Computed values

amorphous multicomponent oxide with In, Ga and Zn cations in a mole ratio of 5:1:3, O atom (bonded to 3 In; 3.86 Å from the defect) at an O vacancy holding one H (charge +1; as H on metal; the missing O was bonded to 3 In and 1 Zn; nearest metals In at 2.0 Å, In at 2.4 Å, In at 2.5 Å, Zn at 2.9 Å and In at 3.4 Å) by r2SCAN (remark: not checked against measurements; a learned potential made the glass; the structure isn't a minimum in HSE06; without the cell's charged background, about 0.2 eV higher per unit of positive charge; with the core hole its sign may differ) => O 1s XPS binding energy shift (initial-state approximation) referenced to the mean of all O sites in the defect-free film -0.26 eV, initial-state chemical shift of the O 1s XPS binding energy from the same atom's defect-free value -0.10 eV
solid NiCl₂ in R-3m, etch reaction NiCl2(s) + TMEDA(g) → NiCl2(TMEDA)(g) (TMEDA = tetramethylethylenediamine) by rev-vdW-DF2//r2SCAN+rVV10 (remark: only r2SCAN+rVV10 has a lab check's verdict) => overall reaction energy per atom removed 0.06 eV
low-density a-InGaZnO₄ (ρ = 4.75 g/cm³), Zn atom (bonded to 5 O; 3.71 Å from the defect) at an O vacancy (charge 0; the missing O was bonded to 1 In and 2 Ga; nearest metals In at 1.6 Å, Ga at 1.6 Å, Ga at 2.5 Å, Ga at 3.3 Å and Ga at 3.6 Å) by r2SCAN (remark: such values missed their lab check; a learned potential made the glass; includes a lasting rearrangement of the glass) => nuclear quadrupole coupling constant C_Q of ⁶⁷Zn 24.9 MHz, electric field gradient asymmetry parameter 0.13
amorphous Si2N2O with 1.7 NH2, 3.4 OH and 3.4 NH per nm², reaction NH2* + aniline → NHPh* + NH3, 1.18 nm² cell by ωB97M-V//r2SCAN+rVV10 (remark: not checked against measurements; its edge-sharing tetrahedra may be unusually reactive; one patch of a glass that a learned potential made; the slab has a lower form) => reaction energy from the separated reactants to the adsorbed products -0.68 eV, ΔE_rxn (separated reactants → separated products) -0.28 eV, desorption energy E_des of the gas-phase product 0.40 eV
near-interface Si dangling bond backed by three Si, Al₂O₃ on Si(001), 0.5 Å into the Si from interface 2, the lower (001) face of Si against Al2O3, total charge 0, reaction: Si• + HF → Si-F + H by RPBE (remark: one path at one site in one model; the released atom ends up bonded, not free; an end point may not be fully relaxed; not checked against measurements) => initial-state energy relative to the isolated neutral dangling bond and gas-phase HF 0.10 eV, ΔE_rxn (separated reactants → separated products) 0.35 eV
Rh_6 cluster on α-cristobalite SiO₂(101) (2.4 OSiMe3/nm², 2.4 OH/nm²), no reaction with the surface by HSE06+D3(BJ)//r2SCAN+rVV10 (remark: the same calculation in r2SCAN+rVV10 missed its lab check; may include a change of the surface itself; an atom lies within the surface; the flat form isn't level) => energy of the heaped or upright form less the flat-lying form -2.46 eV
neutral O atom interacting with a neutral As atom in vacuum, lowest-energy electronic solution found, classical scattering integral over the repulsive part of the pair potential, energy as ECM by scalar-relativistic Hartree-Fock (remark: not checked against measurements) => σMT(E = 100 eV) 2.51 Å², σMT(E = 300 eV) 1.47 Å², σMT(E = 1000 eV) 0.681 Å², σMT(E = 3000 eV) 0.305 Å²
the aqueous cleavage of the Ge-Ge bond of Ge(GeH3)(SiH3)(OH)-GeH3 (a cluster model of SiGe) by OH⁻, 3 further explicit waters, etchant at 1 mol/L, associative path by PBE0-D3(BJ)/SMD//B3LYP-D4 (remark: this method missed its lab check) => relative Gibbs energy of the post-reaction complex (25 °C, separated reactants as zero) 30.3 kJ/mol